Computed values

Formula  Symmetry  Case  Theory  Result
trigonal ordered In<sub>0.5</sub>Al<sub>0.5</sub>N (11-20)  P3m1  thickness t = 8.2 Å  PBEsol+D3  CBM depth below vacuum 4.23 eV
Al2PAs  Cm  (010) surface, 7.9 Å film  r²SCAN  CBM depth below vacuum 4.24 eV
NbNO  I41md  (110) surface, 4.2 Å film  MACE-MPA-0 (machine-learned potential)  surface energy γ 1.45 J m⁻²
Bi2P2Te3  C2/m  -  AM05  mean density of states in a window of roughly ±0.4 eV centred on E<sub>F</sub> 0.298 states/eV per atom